According to HSE06, a-La2O3/a-HfO2 interface with a nearby oxygen vacancy (0.4 Å into the amorphous HfO2 from interface 2, at a site bonded to 3 Hf + 1 La) (remark: one site in one model; a metastable level; not converged with the cell's size; this method missed its lab check; includes rebonding) has an ε_vert(+1→0) − E_VBM(a-La2O3) of 4.72 eV, a relaxation energy after the vertical transition from charge +1 to 0 of 1.21 eV, an ε_vert(0→+1) − E_VBM(a-La2O3) of 1.84 eV, a relaxation energy after the vertical transition from charge 0 to +1 of 1.68 eV and a mass-weighted distortion ΔQ (+1/0) of 23.3 amu^½ Å.